1. BaHfN2 (space group P4/nmm): PBEsol net spin moment 0.0 μB per atom
2. LiCuIn4 (space group I422): r2SCAN compression modulus 52 GPa
3. Pr3TaO4Cl6 (space group P63/m): HSE06 (remark: 4f levels left out) theoretical electronic band gap 5.2 eV
4. muriate of potash: r2SCAN density ρ 1.99 g/cm3, energy relative to competing phases -341 meV atom⁻¹, cohesion energy 3.31 eV atom⁻¹; vs observed: density 1.987 g/cm³ (cubic), cohesive energy 153.1 kcal/mol, or 3.32 eV per atom (298 K)